First-principles data

r2SCAN molecular dynamics run on bare a-HfO2 modified by 2:1 Br-for-O replacement (2.5/nm²), recoil ejection of Hf from the surface, kick along the outward normal to the Hf atom, which has 3 Hf-O and 4 Hf-Br bonds to the surface and lies 1.62 Å below the highest atom, 1.19 nm² cell at 0 K, one trajectory after a recoil of 12.24 eV, the departing fragment being the kicked atoms with any ligands that hung on them, less any that have broken away (remark: may be off, as the trajectory didn't conserve energy well; a learned potential made the glass) finished: rise of the departing fragment at 335.92 fs = 3.51 Å, rise of the departing fragment at 434.92 fs = 4.00 Å, rise of the departing fragment at 710.91 fs = 4.50 Å, rise of the departing fragment at 848.9 fs = 5.01 Å
r2SCAN molecular dynamics run on β-Si3N4(0001) with F and NH coverages of 6.0 and 6.0 nm⁻², recoil ejection of SiF from the surface, 21.86 eV recoil of SiF as a whole along the outward surface normal, 3 Si-N bonds to the surface, Si 1.28 Å below the highest atom, 1.50 nm² cell, 0 K, single trajectory, departing fragment = kicked atoms plus any ligands still attached, minus any atoms that broke away finished: rise of the departing fragment at 76.17 fs = 3.52 Å, rise of the departing fragment at 119.61 fs = 4.00 Å
r2SCAN molecular dynamics run on (110) surface of aluminum, initially bare, with 13.3 chlorine atoms added per square nanometer, recoil ejection of AlCl from the surface, kick along the outward normal to the group fragment of 1 Al and 1 Cl as a whole with ligands that it shared with its neighbours, which has 6 Al-Al and 1 Cl-Al bonds to the surface and whose Al lies 5.69 Å below the highest atom, 0.90 nm² cell at 0 K, one trajectory after a recoil of 6.039 eV, the departing fragment being the kicked atoms with any ligands that hung on them, less any that have broken away (remark: may be off, as the trajectory didn't conserve energy well) finished: rise of the departing fragment at 643.1 fs = 6.52 Å, rise of the departing fragment at 767.77 fs = 7.01 Å, rise of the departing fragment at 892.43 fs = 7.50 Å, rise of the departing fragment at 1013.2 fs = 8.82 Å, rise of the departing fragment at 1017.1 fs = 8.85 Å, rise of the departing fragment at 1032.68 fs = 9.01 Å